Calculated properties

Crystal  Symmetry  Functional  Remark  Result
(NH4)2PaF7  P21/c  r²SCAN+rVV10  -  number of 2p electrons per nitrogen atom in filled states 4.2; occupied N 2p band center relative to the valence band maximum -5.25 eV; number of 1s electrons per hydrogen atom in filled states 0.4; occupied H 1s band center relative to the valence band maximum -5.33 eV; number of 6d electrons per protactinium atom in filled states 1.3; occupied Pa 6d band center relative to the valence band maximum -2.73 eV
robinsonite (Pb4S13Sb6)  -  r²SCAN+rVV10  -  number of 6s electrons per lead atom in filled states 1.9; occupied Pb 6s band center relative to the valence band maximum -6.95 eV; number of 6p electrons per lead atom in filled states 1.5; number of 5s electrons per antimony atom in filled states 1.8; occupied Sb 5s band center relative to the valence band maximum -8.27 eV; number of 5p electrons per antimony atom in filled states 2.4
chalcostibite CuS2Sb  -  GW (G0W0@r²SCAN)  -  VBM quasiparticle weight Z 0.70; quasiparticle residue at the bottom of the conduction band 0.78
CoNi3Si8  Pm-3m, cubic  r2SCAN meta-GGA  -  average QTAIM atomic volume of Co 13.1 Å^3; average QTAIM atomic volume of Ni 13.4 Å^3; average QTAIM atomic volume of Si 12.5 Å^3
Cr2GeMnN  I4/mcm, tetragonal  r2SCAN meta-GGA  -  reflectivity (450 nm) 47 %; reflectivity (550 nm) 48 %; reflectivity (633 nm) 49 %; reflectivity (650 nm) 49 %
BaYb2Sb2  P-3m1  r²SCAN+rVV10  -  band center ε_5s − EF of occupied Sb states -9.35 eV; number of 5p electrons per antimony atom in filled states 4.2; band center ε_5p − EF of occupied Sb states -2.45 eV
Zr5BSb3  P63/mcm  r2SCAN meta-GGA  -  volume-normalized absorption cross section of a small nanosphere in water (400–700 nm) 14 μm²/μm³; volume-normalized absorption cross section of a small nanosphere in water (700–1350 nm) 5.1 μm²/μm³
AlIr2Mg  P4/mmm, tetragonal  r2SCAN meta-GGA  metallic, and in good metals electrons carry most of the heat  bulk-to-shear modulus ratio 1.70; longitudinal elastic wave velocity (vl) 5.33 km s⁻¹; shear sound velocity 3.06 km s⁻¹; mean acoustic wave velocity 3.40 km s⁻¹; ΘD 421 K; minimal lattice thermal conductivity (k_min) 1.1 W/(m K)